H-Si(110) surface with each top Si atom singly terminated, etch step (*Si)(*SiH)2SiF + H2O2(g) → (*Si)(*SiH)SiF(OH) + *SiH(OH) (H2O2 breaking the Si-Si chain bond), simulation box with 1.25 nm² in-plane area
functional: r²SCAN+rVV10
length of the new Si-O bond in the product (shorter of two): 1.64 Å
length of the new Si-O bond in the product (longer of two): 1.68 Å